Within N12, NbIrCo2 in P4/mmm is found to have a volume of 13 Å³/atom.